DFT results

At the PBEsol level, Ga3PAsSb in Cmc2_1 shows a lowest optical phonon at the zone centre (negative if imaginary) of 39.52 cm⁻¹.